transition-state theory on optB88-vdW//r2SCAN+rVV10 (no better than guessing on published processes) predicts that the initial uptake of bis(tert-butylimido)bis(dimethylamido)molybdenum after the inhibitor bis(dimethylamino)dimethylsilane (100 Pa; a full layer wherever it stays) on Mo(110) (bare) against a-Si3N4 terminated by NH2 at 4.3 per nm² and NH at 4.3 per nm² (precursor at 10 Pa) (remark: r2SCAN+rVV10 missed its lab check on sticking probabilities; first steps on ideal surfaces, not a film's selectivity; one patch of a glass that a learned potential made; the slab has a lower form; this approach missed its lab check on selectivity; uptake on Mo(110) is rough) has a log10(R_Mo(110)/R_Si3N4) for uptake at 150 °C of -36.2, a log10(R_Mo(110)/R_Si3N4) for uptake at 250 °C of -29.5 and a log10(R_Mo(110)/R_Si3N4) for uptake at 350 °C of -25.1.